DFT results

Compound  Space group  System  Theory  Remark  Density of electronic states g(E) within roughly 0.2 eV on either side of the Fermi level [states/eV per atom]
cubic IrRhZnGa  No. 216  (110) surface plane, film thickness 8.5 Å  rev-vdW-DF2  doubtful  0.556